crystal; space group; system; theory; remark; result
MgAu2Ga; P63/mmc; -; r2SCAN + Boltzmann transport; this method missed its lab check; "electron-phonon resistivity at 373 K along [100] 8.47 μΩ cm; c-axis phonon-limited resistivity at 373 K 24.6 μΩ cm; direction-averaged phonon-limited resistivity at 373 K 10.8 μΩ cm"
chlorinated α-Al2O3(0001), with 5.1 terminal Cl and 5.1 bridging OH per nm²; -; band of the O-H stretch of OH bonded to three Al (7 modes per cell), slab model with a cell area of 1.4 nm²; rev-vdW-DF2; such values missed their lab check in r2SCAN+rVV10; intensity-weighted centroid of the harmonic frequencies 3471 cm-1
gaseous As(CF3)2⁻; -; singlet, anion of: bis(trifluoromethyl)arsenic; ωB97X-D3(BJ); -; "As Hirshfeld charge -0.35 e; Hirshfeld charge on each trifluoromethyl ligand -0.32 e"
free-standing (111) slab of polar orthorhombic (Pca21) HfO2 with 5 cation layers; -; polarization along c, H2O adsorbed on both sides, 1 per side per 45 Å² surface cell; r2SCAN+rVV10; not checked against measurements; "average M–O_2c bond length on the positive polar face 2.06 Å; average Bader charge on O atoms bonded to 2 cations at the positively polarized surface -1.32 e; average M–O_3c bond length on the positive polar face 2.12 Å; average Bader charge on O atoms bonded to 3 cations at the positively polarized surface -1.32 e; average M–O_4c bond length on the positive polar face 2.16 Å; average Bader charge on O atoms bonded to 4 cations at the positively polarized surface -1.34 e"
amorphous WO3 with 4.1 OH/nm² (model of the native oxide on W); -; "reaction O-H* + MoCl5 → O-MoCl4* + HCl at a full inhibitor layer of (dimethylamino)trimethylsilane (bound by SiMe3(NMe2) + H* → SiC3H9* + C2H7N; 2.7 per nm²), less one molecule per cell,, 1.46 nm² surface unit cell, gas-phase pressure of 10 Pa"; transition-state theory on HSE06-D3(BJ)//r2SCAN+rVV10; "not checked against measurements; a product has no bond to the surface, and might desorb; a surface atom is drawn up, over an unknown barrier; from a constrained structure, not a true saddle; its electronic state is in doubt; may be too low, as electrons probably enter the slab's coarsely sampled conduction band; one patch of a glass that a learned potential made; with estimated vibrations"; log10 of the reverse rate constant in s⁻¹ at 400 °C 3.5
polar o-HfO2 with 3.12% of the cations replaced by Sr and 1.56% of the O sites left vacant as compensation; -; (001)-oriented film at -3% epitaxial strain, biaxial, one Hf31SrO63 special quasirandom structure, uniform switching through the t-phase; r2SCAN+rVV10; "this method missed its lab check; real films switch at far lower fields"; "forward intrinsic coercive field (maximum-slope estimate from the switching path) 18.2 MV/cm; intrinsic coercive field from max. dE/dP along the path, backward switching 9.6 MV/cm"
hydrogen interstitial (H_i) in a-In-Ga-Zn-O with In:Ga:Zn = 1:1:4; -; -; DD-PBE0; "a learned potential made the glass; not checked against measurements; leaves out levels buried in the valence band; some of its traps are shallow in r2SCAN, and may ionise in a larger cell"; standard deviation over sites of the filled Kohn-Sham defect level (charge -1, as a hydroxyl beside two trapped electrons) 0.53 eV
TiO2 glass; -; reaction Ti-O + H2 → Ti-H + H-O of one molecule with one Ti-O bond, for one representative 1.92 Å Ti–O bond, attacked Ti coordinated by 6 O, leaving O by 3 Ti, at 97° and 155° to the breaking bond; r2SCAN on r2SCAN+rVV10 geometries; "the same calculation in r2SCAN+rVV10 missed its lab check on reaction energies; a learned potential made the glass; the search is unsure in glasses with a metal; reducing the cations instead may be far more favourable; the attacked bond doesn't fully break"; Δ_rE relative to the infinitely separated molecule and glass, negative if exoergic 1.42 eV
Ca–Zr pair (neutral atoms, isolated); -; lowest-energy state found, μ > 0 for Zr(δ+) polarity; scalar-relativistic r2SCAN; -; "μ(R = 0.6 Å) 1.61 D; μ(R = 0.7 Å) 2.85 D; μ(R = 0.8 Å) 1.98 D; μ(R = 0.9 Å) 1.17 D; μ(R = 1 Å) 0.08 D; μ(R = 1.1 Å) 0.19 D"
methylated amorphous SiO2 with 2.8 Si-CH3/nm² and 1.4 OH/nm² (model of SiOCH); -; reaction OH* + tBuCOOH → O2CtBu* + H2O (tBuCOOH = pivalic acid), 1.45 nm² surface unit cell, gas-phase pressure of 10 Pa; transition-state theory on ωB97M-V//r2SCAN+rVV10; "r2SCAN+rVV10 missed its lab check on sticking probabilities; one patch of a glass that a learned potential made; the slab may have a lower form"; "log10 of the net rate per site in s⁻¹ at 150 °C, ignoring competing reactions -3.4; log10 of the net rate per site in s⁻¹ at 250 °C, ignoring competing reactions -3.1; log10 of the net rate per site in s⁻¹ at 350 °C, ignoring competing reactions -2.8; log10 of the net rate per site in s⁻¹ at 450 °C, ignoring competing reactions -2.6"
HfCl4 at the mono-H-terminated Si(110) surface, one H per topmost Si; -; 0.80 intact molecules per nm²; r2SCAN+rVV10; -; "energy cost of deforming the surface to its adsorbed geometry 0.01 eV; deformation energy of the adsorbate 0.01 eV; interaction energy between the deformed adsorbate and the deformed surface -0.39 eV; non-local van der Waals contribution to the adsorption energy -0.27 eV; zero-point vibrational energy difference upon adsorption 0.01 eV; ω_max of the adsorbate (harmonic) 396 cm-1"
Al/Co-terminated CoAl(110) surface with adsorbed CpAl(CH3CH(CH2)CH3)2; -; -; optB88-vdW//rev-vdW-DF2; the same calculation in rev-vdW-DF2 missed its lab check on binding energies; "free energy of adsorption with harmonic vibrational contributions at 200 °C and 10 Pa -1.24 eV; free energy of adsorption with harmonic vibrational contributions at 300 °C and 10 Pa -0.89 eV; free energy of adsorption with harmonic vibrational contributions at 400 °C and 10 Pa -0.55 eV"
free-standing (011) slab of polar orthorhombic (Pca21) Hf0.5Zr0.5O2 with 8 cation layers; -; P ∥ c, alternating Hf/Zr planes, 1 H2O(ads)/37 Å² on each face; r2SCAN on r2SCAN+rVV10 geometries; not checked against measurements; E(parent bulk) − E(monoclinic P21/c bulk) 54.6 meV per cation
reaction Ti(NH2)CpCl3* → Ti(NH2)CpCl2* + Cl* on N/Ti-terminated TiN(100); -; -; r2SCAN+rVV10//rev-vdW-DF2; the same calculation in rev-vdW-DF2 missed its lab check; reaction barrier measured from the adsorbed reactant 0.76 eV
CHCHCHCHCHO(a) → CHCHCCHCHO(a) + H(a) on the Ru(0001) facet; -; -; r2SCAN+rVV10//rev-vdW-DF2; the same calculation in rev-vdW-DF2 missed its lab check; reaction barrier measured from the adsorbed reactant 0.21 eV
wurtzite AlN alloyed with Lu at 33.3% of the cation sites; -; (0001) film, -2% biaxial strain, one Al32Lu16N48 SQS; GGA-PBEsol; not checked against measurements; longitudinal wave velocity along the c axis at constant electric displacement 6.63 km/s
amorphous InGaZnO_x (In/Ga/Zn molar ratio 1/3/6); -; "O atom (bonded to 1 In and 2 Zn; to 1 In and 3 Zn without the defect; 3.11 Å from the defect) at interstitial H (charge -1; as a hydroxyl; nearest metals Zn at 2.4 Å, Zn at 2.7 Å, In at 2.7 Å, In at 2.7 Å and In at 2.8 Å)"; r²SCAN; "not checked against measurements; a learned potential made the glass; metals trap two of the electrons, and in HSE06 such forms are almost never as stable as charge +1; includes a lasting rearrangement of the glass; without the cell's charged background, about 0.2 eV higher per unit of positive charge; with the core hole its sign may differ"; "initial-state contribution to the O 1s binding energy shift from the average over O atoms in the defect-free film -0.88 eV; O 1s BE shift (initial state only, same atom, defective minus pristine) -0.49 eV"
gas-phase dissociation AlF3(PMe3) → AlF3 + PMe3; -; -; ωB97M-V//ωB97X-D3(BJ); not checked against measurements; dissociation energy at 0 K 1.48 eV
freestanding Ga2O3 membrane with (001) faces and 6 cation layers, taken from the β polymorph (C2/m); -; orientation referred to a 12.2 Å × 3.0 Å × 5.8 Å cell, 2×1 periodic cell, after adsorption of 4 HF per 37 Å² on each face; LDA on r2SCAN+rVV10 geometries; "not checked against measurements; some molecules are loosely bound and turn easily; sensitive to the arrangement of H"; magnitude of the vacuum-level offset between the two faces 0.01 eV
amorphous InGaZnO_x (In/Ga/Zn molar ratio 4/2/3); -; "Zn atom (bonded to 3 O; to 4 O without the defect; 2.62 Å from the defect) at an O vacancy (charge 0; the missing O was bonded to 2 In and 2 Zn; nearest metals In at 1.7 Å, In at 2.2 Å, Zn at 2.2 Å, Zn at 2.6 Å and In at 3.4 Å)"; r²SCAN; "such values missed their lab check; a learned potential made the glass"; "⁶⁷Zn quadrupole coupling constant (C_Q) 54.8 MHz; η (EFG) 0.34"
hydrolysis of the Si–N bond in the silicon nitride cluster model Si(NHSiH3)2F-NHSiH3 by water in aqueous solution; -; neat H₂O, associative path, 3 added explicit H₂O; DLPNO-CCSD(T)/CBS//B3LYP-D4 plus ωB97M-V/SMD solvation; this method missed its lab check; relative Gibbs energy of the post-reaction complex (25 °C, separated reactants as zero) -18.4 kJ mol⁻¹
reaction 3 [Al(N(CH3)2)3]2(g) + Ru(CO)4(g) → RuAl6(s) + 9 HN(CH3)2(g) + 9 CH3NCH2(g) + 4 CO(g); -; -; r2SCAN+rVV10//rev-vdW-DF2; this method missed its lab check, putting depositions too far uphill; "ZPE-uncorrected reaction energy (electronic energies only) 22.11 eV; reaction free energy at 200 °C with each gas at 1 bar 6.65 eV; reaction free energy at 300 °C with each gas at 1 bar 3.69 eV; reaction free energy at 400 °C with each gas at 1 bar 0.75 eV"
the aqueous cleavage of the Ge-H bond of Ge(SiH3)(OH)2-H (a cluster model of SiGe) by water; -; 3 further explicit waters, in pure water, associative path; PBE0-D3(BJ)/SMD//B3LYP-D4; this method missed its lab check; "ΔG_RC relative to isolated reactants (T = 25 °C) 6.8 kJ mol⁻¹; Gibbs energy of the addition intermediate at 25 °C measured from the isolated reactants 91.0 kJ mol⁻¹; Gibbs free energy of TS2 (Ge–H bond cleavage with H transfer) relative to the separated reactants at 25 °C 127.4 kJ mol⁻¹; relative Gibbs energy of the post-reaction complex (25 °C, separated reactants as zero) -4.7 kJ mol⁻¹"
clean Si(001)-(2×1) under −1.5% biaxial strain; -; "reaction Bi (second layer) + Si (top layer) → Bi (top layer) + Si (second layer) (direct exchange between the top two layers; the two bonded atoms swap places directly, with no adatom or vacancy to help), 2.29 nm² simulation cell"; r2SCAN+rVV10; not checked against measurements; "activation barrier from an intermediate 0.57 eV; reverse reaction barrier 2.00 eV"